Relaxed structures from a DFT study of Mo substituting for Si at the coincidence interface of tetragonal WSi2(110) with Ti-terminated TiN(111)

They can include metastable forms and reference structures, such as a clean host or a free molecule. Learned potentials proposed many of the starting structures, and made any amorphous part.

A periodic cell (MoN27Si47Ti36W24), relaxed in r2SCAN with the first 30 atoms held:
135
Lattice="9.0291 0 0 4.4596 7.8509 0 1.1133 0.648 23.2139" pbc="T T T"
N 1.393 0.815 18.825
N 4.409 0.815 18.827
N 7.416 0.819 18.832
N 2.883 3.438 18.827
N 5.902 3.44 18.822
N 8.902 3.415 18.766
N 4.371 6.05 18.832
N 7.362 6.061 18.766
N 10.405 6.061 18.758
Ti 8.887 5.177 19.726
Ti 10.403 2.574 19.937
Ti 7.372 7.781 19.937
Ti 4.415 2.574 20.029
Ti 7.415 2.587 19.98
Ti 5.908 5.177 19.98
Ti 11.872 5.18 19.973
Ti 10.364 7.771 19.973
Ti 13.375 7.789 20.056
Si 8.938 2.495 22.19
Si 11.162 3.832 22.215
Si 6.611 3.853 22.22
Si 6.58 6.546 22.19
Si 11.195 6.52 22.194
Si 8.841 7.819 22.215
W 6.651 1.257 22.339
W 4.374 5.169 22.339
W 8.888 5.178 22.281
W 2.152 1.257 22.361
Si 4.374 2.55 22.499
Si 13.404 7.806 22.52
Si 6.665 1.26 1.327
W 8.911 2.567 1.331
Si 6.655 3.877 1.287
Si 11.16 3.874 1.329
Si 4.384 5.179 1.327
Si 8.89 5.178 1.284
W 6.63 6.486 1.331
Si 8.877 7.796 1.329
Si 2.136 1.247 1.387
W 4.415 2.574 1.362
W 11.129 6.481 1.363
Si 13.411 7.809 1.396
W 1.025 0.6 3.618
W 5.54 0.598 3.603
Si 3.285 1.915 3.621
Si 7.793 1.918 3.6
Si 5.518 3.215 3.613
Si 10.022 3.214 3.596
W 3.253 4.526 3.603
W 7.767 4.524 3.595
Si 5.514 5.834 3.6
Si 10.018 5.834 3.613
Si 7.742 7.131 3.596
Si 12.256 7.136 3.614
Si 6.652 1.247 5.882
Si 2.144 1.25 5.894
W 4.398 2.562 5.861
W 8.909 2.56 5.861
Si 6.646 3.87 5.853
Si 11.17 3.869 5.861
Si 4.368 5.171 5.881
Si 8.875 5.168 5.852
W 6.624 6.486 5.861
W 11.14 6.486 5.862
Si 8.879 7.806 5.861
Si 13.394 7.798 5.879
W 1.037 0.605 8.113
W 5.523 0.605 8.132
Si 7.792 1.889 8.148
Si 10.034 3.214 8.134
W 3.253 4.506 8.132
W 7.751 4.513 8.098
Si 5.489 5.845 8.147
Si 10.029 5.839 8.068
Si 7.749 7.14 8.133
Si 3.268 1.904 8.17
Si 5.515 3.212 8.166
Si 12.285 7.152 8.178
Si 8.905 5.184 10.177
W 8.898 2.61 10.33
W 6.663 6.451 10.329
W 11.106 6.466 10.303
Si 2.107 1.229 10.421
Si 6.668 1.22 10.404
W 4.388 2.554 10.405
Si 4.353 5.197 10.403
Si 6.668 3.883 10.488
Si 11.14 3.907 10.496
Si 8.897 7.759 10.495
Mo 13.373 7.784 10.773
Ti 7.405 2.546 12.718
Ti 10.436 2.536 12.725
Ti 5.866 5.19 12.718
Ti 8.884 5.176 12.661
Ti 7.356 7.829 12.724
Ti 11.923 5.194 12.76
Ti 10.4 7.811 12.76
Ti 4.408 2.572 12.975
Ti 13.41 7.812 13.147
N 5.927 1.687 13.949
N 4.39 4.33 13.948
N 7.393 4.308 13.875
N 10.41 4.308 13.878
N 8.883 6.932 13.878
N 2.891 1.687 13.961
N 8.917 1.756 13.972
N 5.925 6.895 13.972
N 11.858 6.907 13.981
Ti 4.407 0.796 15.134
Ti 2.865 3.447 15.134
Ti 8.912 3.448 15.07
Ti 5.922 3.453 15.134
Ti 7.395 6.054 15.069
Ti 10.389 6.053 15.081
Ti 1.447 0.848 15.197
Ti 7.376 0.846 15.197
Ti 4.373 6.003 15.197
N 8.891 5.18 16.338
N 4.402 2.567 16.394
N 7.412 2.568 16.374
N 10.412 2.569 16.376
N 5.889 5.184 16.375
N 11.901 5.185 16.376
N 7.372 7.792 16.376
N 10.381 7.794 16.376
N 13.39 7.799 16.411
Ti 2.907 1.697 17.642
Ti 8.921 1.697 17.624
Ti 7.372 4.295 17.564
Ti 10.424 4.302 17.561
Ti 5.876 6.926 17.623
Ti 8.885 6.946 17.561
Ti 11.885 6.922 17.629
Ti 5.9 1.693 17.657
Ti 4.383 4.301 17.658

A slab (MoN27Si47Ti36W24, net moment 5.3 μB), relaxed in r2SCAN with the first 30 atoms held:
135
Lattice="9.0291 0 0 4.4596 7.8509 0 0 0 33.88" pbc="T T F"
N 1.391 0.818 12.52
N 4.408 0.818 12.522
N 7.414 0.821 12.527
N 2.881 3.44 12.522
N 5.901 3.442 12.517
N 8.901 3.417 12.461
N 4.369 6.053 12.527
N 7.361 6.063 12.461
N 10.404 6.063 12.454
Ti 8.886 5.18 13.422
Ti 10.402 2.576 13.632
Ti 7.371 7.783 13.632
Ti 4.413 2.576 13.725
Ti 7.414 2.59 13.675
Ti 5.907 5.179 13.675
Ti 11.871 5.183 13.668
Ti 10.363 7.774 13.668
Ti 13.374 7.792 13.751
Si 8.937 2.497 15.885
Si 11.16 3.834 15.91
Si 6.61 3.855 15.916
Si 6.579 6.549 15.885
Si 11.193 6.523 15.89
Si 8.839 7.822 15.91
W 6.65 1.259 16.034
W 4.373 5.172 16.034
W 8.887 5.18 15.976
W 2.151 1.26 16.056
Si 4.372 2.553 16.194
Si 13.402 7.808 16.215
Ti 4.403 2.571 6.504
Ti 7.402 2.569 6.502
Ti 10.422 2.563 6.503
Ti 5.883 5.178 6.503
Ti 8.899 5.187 6.504
Ti 11.905 5.185 6.503
Ti 7.369 7.808 6.503
Ti 10.382 7.802 6.503
Ti 13.394 7.804 6.501
N 2.9 1.696 7.611
N 5.909 1.693 7.612
N 8.916 1.693 7.607
N 4.384 4.313 7.612
N 7.394 4.311 7.606
N 10.406 4.31 7.604
N 5.869 6.928 7.608
N 8.88 6.931 7.604
N 11.895 6.931 7.609
Ti 1.398 0.821 8.821
Ti 4.408 0.823 8.82
Ti 7.418 0.823 8.826
Ti 2.886 3.438 8.82
Ti 5.894 3.438 8.82
Ti 8.904 3.436 8.802
Ti 4.372 6.055 8.826
Ti 7.379 6.057 8.802
Ti 10.393 6.057 8.802
N 8.891 5.183 10.043
N 4.398 2.567 10.084
N 7.403 2.555 10.064
N 10.416 2.555 10.064
N 5.872 5.187 10.064
N 11.913 5.187 10.065
N 7.36 7.807 10.064
N 10.388 7.808 10.065
N 13.386 7.799 10.071
Ti 2.906 1.699 11.334
Ti 5.899 1.695 11.348
Ti 8.918 1.697 11.312
Ti 4.381 4.303 11.348
Ti 7.373 4.299 11.268
Ti 10.421 4.304 11.27
Ti 5.874 6.928 11.312
Ti 8.883 6.947 11.27
Ti 11.88 6.923 11.316
Si 5.532 0.597 18.247
Si 7.78 1.913 18.246
W 10.026 3.22 18.249
Si 3.245 4.527 18.247
Si 7.77 4.53 18.207
Si 5.5 5.832 18.246
Si 10.005 5.831 18.203
W 7.745 7.138 18.249
Si 1.035 0.61 18.313
Si 3.251 1.9 18.304
W 5.529 3.226 18.28
W 12.244 7.134 18.283
W 2.142 1.254 20.539
W 6.656 1.253 20.531
Si 4.398 2.568 20.543
Si 8.91 2.573 20.529
Si 6.638 3.871 20.539
Si 11.141 3.871 20.523
W 4.37 5.18 20.531
W 8.887 5.18 20.526
Si 6.631 6.488 20.529
Si 11.134 6.488 20.542
Si 8.862 7.787 20.523
Si 13.372 7.791 20.546
Si 1.028 0.606 22.806
Si 5.535 0.601 22.803
Si 3.261 1.906 22.823
Si 7.775 1.91 22.809
W 5.513 3.216 22.79
W 10.033 3.21 22.792
Si 3.25 4.527 22.803
Si 7.77 4.53 22.798
Si 5.494 5.828 22.809
Si 10.005 5.831 22.801
W 7.74 7.15 22.792
W 12.259 7.143 22.8
W 6.663 1.255 25.041
W 4.376 5.185 25.041
W 8.883 5.178 25.028
W 2.154 1.262 25.094
Si 4.391 2.563 25.112
Si 8.905 2.568 25.088
Si 6.634 3.869 25.066
Si 11.154 3.877 25.111
Si 6.625 6.486 25.088
Si 11.14 6.491 25.085
Si 8.874 7.794 25.111
Si 13.387 7.799 25.103
W 5.507 3.213 27.222
W 10.037 3.223 27.236
W 7.753 7.147 27.236
W 12.265 7.146 27.217
Si 7.793 4.543 27.328
Si 10 5.828 27.335
Si 7.763 1.881 27.367
Si 5.463 5.832 27.367
Si 1.034 0.61 27.513
Si 5.577 0.611 27.488
Mo 3.256 1.903 27.517
Si 3.28 4.559 27.488

A slab (MoN27Si47Ti36W24, net moment 1.6 μB), relaxed in r2SCAN with the first 30 atoms held:
135
Lattice="9.0291 0 0 4.4596 7.8509 0 0 0 33.88" pbc="T T F"
N 1.391 0.818 12.52
N 4.408 0.818 12.522
N 7.414 0.821 12.527
N 2.881 3.44 12.522
N 5.901 3.442 12.517
N 8.901 3.417 12.461
N 4.369 6.053 12.527
N 7.361 6.063 12.461
N 10.404 6.063 12.454
Ti 8.886 5.18 13.422
Ti 10.402 2.576 13.632
Ti 7.371 7.783 13.632
Ti 4.413 2.576 13.725
Ti 7.414 2.59 13.675
Ti 5.907 5.179 13.675
Ti 11.871 5.183 13.668
Ti 10.363 7.774 13.668
Ti 13.374 7.792 13.751
Si 8.937 2.497 15.885
Si 11.16 3.834 15.91
Si 6.61 3.855 15.916
Si 6.579 6.549 15.885
Si 11.193 6.523 15.89
Si 8.839 7.822 15.91
W 6.65 1.259 16.034
W 4.373 5.172 16.034
W 8.887 5.18 15.976
W 2.151 1.26 16.056
Si 4.372 2.553 16.194
Si 13.402 7.808 16.215
Mo 1.649 0.949 4.585
Ti 2.845 0.004 6.512
Ti 10.432 2.483 6.51
Ti 4.365 2.55 6.47
Ti 7.412 2.555 6.483
Ti 5.875 5.195 6.482
Ti 8.893 5.184 6.497
Ti 11.912 5.181 6.491
Ti 10.381 7.81 6.491
Ti 13.468 7.846 6.481
N 5.905 1.7 7.587
N 8.909 1.686 7.641
N 4.388 4.307 7.588
N 7.387 4.307 7.583
N 10.41 4.337 7.587
N 5.859 6.925 7.643
N 8.907 6.92 7.588
N 11.884 6.925 7.58
N 2.902 1.698 7.676
Ti 4.424 0.814 8.816
Ti 7.407 0.812 8.814
Ti 5.892 3.437 8.805
Ti 8.904 3.448 8.794
Ti 2.886 3.457 8.816
Ti 4.358 6.051 8.814
Ti 7.389 6.051 8.794
Ti 10.399 6.059 8.797
Ti 1.391 0.818 8.889
N 8.892 5.183 10.039
N 4.399 2.568 10.079
N 7.402 2.555 10.055
N 10.415 2.563 10.07
N 5.871 5.186 10.056
N 11.914 5.187 10.066
N 7.366 7.802 10.07
N 10.388 7.808 10.065
N 13.379 7.795 10.076
Ti 2.91 1.701 11.336
Ti 5.9 1.696 11.345
Ti 8.912 1.699 11.315
Ti 4.382 4.304 11.346
Ti 7.372 4.298 11.267
Ti 10.419 4.301 11.264
Ti 5.873 6.922 11.315
Ti 8.879 6.947 11.264
Ti 11.884 6.925 11.308
Si 5.532 0.597 18.247
Si 7.781 1.913 18.247
W 10.027 3.22 18.249
Si 3.245 4.526 18.247
Si 7.77 4.53 18.207
Si 5.5 5.832 18.247
Si 10.006 5.831 18.203
W 7.746 7.139 18.248
Si 1.035 0.61 18.312
Si 3.253 1.901 18.305
W 5.53 3.226 18.279
W 12.244 7.134 18.282
W 2.144 1.254 20.539
W 6.657 1.256 20.529
Si 4.401 2.568 20.545
Si 8.911 2.572 20.529
Si 6.64 3.871 20.542
Si 11.143 3.871 20.525
W 4.374 5.178 20.529
W 8.887 5.179 20.522
Si 6.632 6.488 20.529
Si 11.132 6.486 20.541
Si 8.864 7.787 20.525
Si 13.375 7.791 20.543
Si 1.027 0.604 22.821
Si 5.533 0.599 22.81
Si 3.266 1.907 22.81
Si 7.78 1.908 22.804
W 5.513 3.215 22.802
W 10.027 3.224 22.789
Si 3.249 4.524 22.81
Si 7.77 4.528 22.808
Si 5.496 5.832 22.804
Si 10.003 5.828 22.802
W 7.75 7.136 22.789
W 12.255 7.139 22.78
W 2.12 1.24 24.998
W 6.664 1.249 25.032
W 4.372 5.186 25.032
W 8.886 5.178 25.046
Si 4.378 2.554 25.132
Si 8.916 2.567 25.099
Si 11.171 3.838 25.124
Si 6.626 3.862 25.106
Si 6.631 6.494 25.099
Si 11.13 6.484 25.07
Si 8.849 7.827 25.124
Si 13.391 7.8 25.072
W 5.504 3.209 27.239
W 10.04 3.234 27.246
W 7.765 7.142 27.246
W 12.279 7.153 27.177
Si 7.786 4.538 27.345
Si 10.032 5.845 27.35
Si 1.072 0.63 27.352
Si 5.604 0.585 27.384
Si 7.769 1.865 27.352
Si 3.271 4.592 27.384
Si 5.454 5.843 27.352

A slab (MoN27Si47Ti36W24, net moment 1.6 μB), relaxed in r2SCAN with the first 30 atoms held:
135
Lattice="9.0291 0 0 4.4596 7.8509 0 0 0 33.88" pbc="T T F"
N 1.391 0.818 12.52
N 4.408 0.818 12.522
N 7.414 0.821 12.527
N 2.881 3.44 12.522
N 5.901 3.442 12.517
N 8.901 3.417 12.461
N 4.369 6.053 12.527
N 7.361 6.063 12.461
N 10.404 6.063 12.454
Ti 8.886 5.18 13.422
Ti 10.402 2.576 13.632
Ti 7.371 7.783 13.632
Ti 4.413 2.576 13.725
Ti 7.414 2.59 13.675
Ti 5.907 5.179 13.675
Ti 11.871 5.183 13.668
Ti 10.363 7.774 13.668
Ti 13.374 7.792 13.751
Si 8.937 2.497 15.885
Si 11.16 3.834 15.91
Si 6.61 3.855 15.916
Si 6.579 6.549 15.885
Si 11.193 6.523 15.89
Si 8.839 7.822 15.91
W 6.65 1.259 16.034
W 4.373 5.172 16.034
W 8.887 5.18 15.976
W 2.151 1.26 16.056
Si 4.372 2.553 16.194
Si 13.402 7.808 16.215
Mo 4.628 0.996 4.587
Ti 2.991 0.001 6.482
Ti 5.855 0.007 6.507
Ti 4.409 2.486 6.516
Ti 7.373 2.546 6.468
Ti 10.431 2.555 6.482
Ti 5.885 5.183 6.49
Ti 8.889 5.198 6.485
Ti 11.908 5.184 6.495
Ti 13.391 7.806 6.488
N 2.89 1.689 7.646
N 8.915 1.697 7.582
N 4.389 4.341 7.597
N 7.395 4.306 7.58
N 10.401 4.308 7.58
N 5.86 6.926 7.579
N 8.874 6.926 7.637
N 11.918 6.922 7.592
N 5.912 1.697 7.676
Ti 1.387 0.811 8.807
Ti 7.434 0.815 8.821
Ti 8.902 3.435 8.785
Ti 2.884 3.452 8.813
Ti 5.897 3.458 8.818
Ti 4.376 6.06 8.82
Ti 7.364 6.054 8.789
Ti 10.404 6.051 8.793
Ti 4.402 0.817 8.889
N 8.891 5.183 10.035
N 4.397 2.575 10.09
N 7.405 2.556 10.058
N 10.415 2.555 10.055
N 5.872 5.188 10.063
N 11.913 5.189 10.06
N 7.351 7.803 10.068
N 10.395 7.804 10.07
N 13.387 7.8 10.072
Ti 2.902 1.702 11.338
Ti 8.919 1.7 11.308
Ti 4.38 4.301 11.343
Ti 7.375 4.298 11.265
Ti 10.42 4.303 11.266
Ti 5.877 6.93 11.303
Ti 8.883 6.941 11.271
Ti 11.877 6.923 11.309
Ti 5.902 1.697 11.352
Si 5.532 0.597 18.247
Si 7.78 1.913 18.247
W 10.026 3.22 18.249
Si 3.245 4.527 18.247
Si 7.77 4.53 18.207
Si 5.5 5.832 18.247
Si 10.005 5.831 18.203
W 7.745 7.139 18.248
Si 1.034 0.61 18.312
Si 3.252 1.901 18.305
W 5.529 3.226 18.279
W 12.243 7.134 18.282
W 2.142 1.255 20.539
W 6.656 1.256 20.529
Si 4.4 2.569 20.546
Si 8.91 2.573 20.529
Si 6.639 3.872 20.542
Si 11.142 3.871 20.526
W 4.373 5.179 20.529
W 8.886 5.18 20.523
Si 6.631 6.489 20.529
Si 11.131 6.487 20.541
Si 8.862 7.788 20.526
Si 13.374 7.792 20.543
Si 1.025 0.604 22.821
Si 5.53 0.6 22.81
Si 3.264 1.908 22.81
Si 7.778 1.908 22.804
W 5.511 3.215 22.802
W 10.025 3.225 22.789
Si 3.246 4.524 22.81
Si 7.767 4.529 22.809
Si 5.494 5.832 22.804
Si 10.001 5.829 22.802
W 7.748 7.136 22.789
W 12.253 7.14 22.78
W 2.117 1.24 24.999
W 6.66 1.249 25.032
W 4.369 5.186 25.032
W 8.883 5.178 25.046
Si 4.375 2.555 25.131
Si 8.913 2.568 25.099
Si 11.168 3.839 25.124
Si 6.623 3.863 25.106
Si 6.628 6.494 25.099
Si 11.127 6.484 25.07
Si 8.846 7.827 25.124
Si 13.388 7.8 25.072
W 5.5 3.209 27.239
W 10.038 3.234 27.246
W 7.763 7.143 27.246
W 12.276 7.153 27.177
Si 7.784 4.538 27.345
Si 1.069 0.63 27.353
Si 5.601 0.585 27.385
Si 7.766 1.866 27.352
Si 3.268 4.593 27.385
Si 5.451 5.843 27.352
Si 10.029 5.845 27.35
